{"formula": "initially bare amorphous HfO2, after replacing 5.0 O per nm² by S", "case": "1.20 nm² cell", "xc": "r2SCAN+rVV10", "remark": "a rebuilt layer, which a real surface needn't reach; one patch of a glass that a learned potential made", "change in vacuum level on surface modification, aligned to the potential in the slab interior [eV]": 0.92}
{"formula": "the fcc Cu(001) / Si-terminated C11b MoSi2(001) junction", "case": "listed from the bottom up, matched at 8:5 surface cells, strained by up to 0.1%, each crystal's close-packed rows turned from the last one's by 18°", "xc": "LAK + Landauer transport", "remark": "the same calculation in r2SCAN missed its lab check on sharp joins of pure metals; an idealized interface; sensitive to the cell, as the crystal has few channels", "AR [fΩ m²]": 42.2, "mean reflection coefficient for electrons arriving from the bottom Cu layer [%]": 98.1, "mean electron reflection probability for incidence from the upper MoSi2 [%]": 79.8, "area-normalized Landauer conductance [×10¹⁵ S/m²]": 0.02108}
{"formula": "aqueous [Cu(C2H3O2)(H2O)] complex", "case": "linear, singlet, ligand bound by 1 carboxyl O; ligand, in any protonation state: acetate", "xc": "ωB97M-V/SMD//B3LYP-D4 with 12 explicit outer waters", "combined IAO charge of all outer-sphere H2O molecules [e]": -0.03}
{"formula": "Ni adatom on Al/Ni-terminated D513 Ni2Al3(11-20)", "case": "ideal cut", "xc": "r2SCAN + transition-state theory with r2SCAN vibrations", "remark": "this method missed its lab check on pure metals' adatoms; uses lower magnetic states in which it wasn't relaxed; this ideal face wouldn't be stable in equilibrium", "log10 of the surface-defect hopping diffusivity in cm²/s at 300 °C, parallel to [001]": -21.7, "lg(δD) for surface mass transport parallel to [001], δD in cm³/s, T = 100 °C, stoichiometric crystal": -44.6, "lg(δD) for surface mass transport parallel to [001], δD in cm³/s, T = 300 °C, stoichiometric crystal": -32.3, "lg(δD) for surface mass transport parallel to [001], δD in cm³/s, T = 400 °C, stoichiometric crystal": -28.9}
{"formula": "gas-phase ion-pair formation e⁻ + PdCp → Pd⁺ + Cp⁻ + e⁻", "xc": "B2GP-PLYP-D3(BJ)//ωB97X-D3(BJ)", "remark": "not checked against measurements; a structure keeps a stray imaginary mode", "thermochemical threshold Eth(0 K) [eV]": 8.37}
{"formula": "S-covered Al(111) at a coverage of 7.3 S atoms/nm², starting from the clean surface", "case": "removal of one surface atom as Al(g), 0.83 nm² cell", "xc": "rev-vdW-DF2//r2SCAN+rVV10", "remark": "not checked against measurements; a rebuilt layer, which a real surface needn't reach; an upper bound", "energy required for removal at the least strongly held site found, any ligands being taken from the surface [eV]": 3.56}
{"formula": "clean (10-10) surface of β-Si3N4", "case": "surface N atom (bonded to H and 2 Si; 0.1 Å below the adsorbate-free surface's top heavy atom) beside reacted HF (split into F (on Si) and H (on N)), coverage 0.76 per nm²", "xc": "r2SCAN+rVV10", "remark": "other products may be lower", "interatomic distance between bonded N and H atoms [angstrom]": 1.02, "shortest N-Si bond distance [angstrom]": 1.69, "max. N-Si bond distance [angstrom]": 1.70}
{"formula": "reaction AlCpI* → Al(Cp)* + I* on Al-terminated Al3Ti(110)", "xc": "RPBE//rev-vdW-DF2", "remark": "only an estimate, as no saddle converged", "Ea from the adsorbed reactant [eV]": 0.38}